DFT results

## bare W(110), ordered monolayer of the thiol C7H8S (R-SH → RS* + ½ H2, R = benzyl), 3.54 molecules per nm², 1 per cell
rev-vdW-DF2 results
remark: not checked against measurements
SAM formation energy per molecule vs the unfunctionalized surface and gas-phase precursor (negative if exothermic): -2.89 eV
areal reaction energy ΔE/A (uncoated surface and gas as reference, ΔE < 0 favorable): -10.2 eV/nm²
φ (uncoated substrate): 5.09 eV

## bare Ta(110), ordered monolayer of the thiol C4H10S (R-SH → RS* + ½ H2, R = butyl), 5.21 molecules per nm², 2 per cell
BEEF-vdW on rev-vdW-DF2 geometries results
remark: not checked against measurements
SAM formation energy per molecule vs the unfunctionalized surface and gas-phase precursor (negative if exothermic): -2.43 eV
φ (uncoated substrate): 5.01 eV